Calculated properties

CoS2 in P63/mmc was studied in r²SCAN, where its rigidity modulus equals 50 GPa and its Young modulus equals 130 GPa. Ba2O(O2) in C2/m was studied in r²SCAN, where its formation energy equals -2.4 eV/atom. CaAl2TaS6 in P-1 was studied in r²SCAN, where its formation energy equals -1.4 eV/atom. The (3-2-11) surface of La2Pd12Si7 in P-3 was studied in r²SCAN, where its work function equals 4.2 eV. trigonal ZrB3 in P-31m, #162 was studied in r²SCAN, where its V/N equals 10 A^3/atom. monoclinic CdZnSn2Sb4 in Pc, #7 was studied in r2SCAN+rVV10, where its total magnetic moment per atom equals 0.0 μ_B/atom. Within r²SCAN, Al2RuO6 in P321 is found to have a ρ of 4.97 g/cc, an energy relative to competing phases of 89 meV atom⁻¹, a cohesive energy of 5.55 eV/atom and a DOS at E_F of 0.23 per eV per atom. Within r2SCAN+U, MgNiFe2Mo2O8 in C2/m is found to have a rigidity modulus of 69 GPa and a Young modulus of 184 GPa. Within r2SCAN+U, cubic NdMn3V4O12 in Im-3, #204 (remark: 4f levels left out) is found to have a theoretical E_gap of 0.5 eV. Within HSE, orthorhombic ScOsO4 in P21212, #18 is found to have an average altermagnetic splitting ⟨ΔE⟩ from HSE06 of 0.054 eV. Within r²SCAN, orthorhombic Ba2Ru2ZnSb4 in Cmcm, #63 is found to have a ρ of 7.34 g/cc, an energy relative to competing phases of 127 meV atom⁻¹, a cohesive energy of 3.72 eV/atom and a DOS at E_F of 0.49 per eV per atom. tetragonal BaSr2Tc2O7 in I4/mmm, #139 was studied in HSE, where its total magnetic moment per atom equals 0.0 μ_B/atom.